Compound  Symmetry  System  Method  Remark  Result  measured
TlHg  Pm-3m  (110)-oriented surface, thickness t = 5.3 Å  HSE06  -  electron work function 3.81 eV  -
Hf6PtSn  Pm-3  Ag substituting for Pt, 1 in 4  PBEsol  -  substitutional energy 2.03 eV  -
Pd7MnCa2P3  I-4m2  neutral Pd vacancy defect (VPd) (site 1 of 4), 26-atom host supercell  PBEsol+DMFT  -  largest persistent d-electron local moment in the paramagnet 4.199 Bohr magnetons; maximum instantaneous local moment of a d shell 4.263 Bohr magnetons  -
InCu2Pt9  P4/mmm  neutral Pt vacancy defect (VPt) (site 1 of 4), 24-atom host supercell  r²SCAN  -  mean outward displacement of first-shell atoms from the defect site -0.020 Å; maximum host-atom displacement Δr_max 0.031 Å  -
PtBa3O4  I4/mmm  Fe substituting for Pt (FePt), 1 out of 4  PBEsol  -  net magnetic moment of the simulation cell (spin only) 2.001 Bohr magnetons; maximum site-projected spin moment 1.970 Bohr magnetons  -
MgTi4InN2  P-6m2  (11-20) surface, 7.6 Å film  HISS  -  calculated band-gap energy 0.00 eV  -
AlHf6N  R-3  (11-20)-oriented surface, thickness t = 8.3 Å  r²SCAN  -  average nearest-neighbor distance 2.277 Å; distance between the top and bottom atomic planes of the slab 7.294 Å; shortest interatomic distance 2.066 Å  -
Cu2SiO3  Cmc2_1  (110)-oriented surface, thickness t = 14.0 Å  LDA  -  E_vac − E_CBM 5.19 eV  -
Ga (gallium)  Cmcm  -  TM  -  electronic density of states near the Fermi level (within about 0.2 eV) 0.349 states/eV per atom; mean magnitude of the group velocity on the Fermi surface 13.49 10⁵ m/s  -
ordered TiIn0.8Al0.2  P4/mmm  (101)-oriented surface, thickness t = 5.8 Å  r²SCAN  -  average nearest-neighbor distance 2.746 Å; distance between the top and bottom atomic planes of the slab 5.721 Å; shortest interatomic distance 2.602 Å  -
orthorhombic perovskite lanthanum gallate  -  Cd substituting for Ga (CdGa), 1 out of 8  vdW-DF-cx  doubtful: it includes the strain energy of another functional's geometry  substitutional energy 4.32 eV  -
In2Ag3Ca2  C2/m  (100)-oriented surface, thickness t = 5.1 Å  PBEsol  -  surface energy γ 0.74 J/m^2  -
ST12 silicon  -  -  BEEF-vdW  -  strong-absorption onset (α = 10 μm⁻¹) 1.889 eV; R(589 nm) 58.19 %; real refractive index (589 nm) 7.108; 589 nm extinction coefficient 1.508; real refractive index (193 nm) 0.806; 193 nm extinction coefficient 2.742  Si (Fd-3m): refractive index 3.4 (rounded)
NiPt2Cs2Se4  Fmmm  -  PET-OMat-S (machine-learned potential)  -  frequency of the lowest Γ-point optical mode (negative values denote imaginary frequencies) 41.82 cm-1  -
LaPt3Al2  P6/mmm  Sn substituting for Al, 1 in 12  PET-OMAD-S (machine-learned potential)  -  substitutional energy 1.15 eV  -
La6GeTe5  C2/m  (010)-oriented surface, thickness t = 6.7 Å  HSE06  -  calculated band-gap energy 0.00 eV  -